Calculated properties

| Formula | Symmetry | Method | Volume per atom [Å3/atom] |
|---|---|---|---|
| barium tin oxide (Ba3Sn2O7) | I4/mmm | LDA | 15.1 |
| cubic AlP | - | PBEsol | 20.5 |